Formula & Symmetry & System & Theory & Surface energy [J/m²] \\
\hline
orthorhombic Mg1 Pb2 Se5 Sn2 & #44 & (010) face, 12.0 Å thick film & r2SCAN & 0.12 \\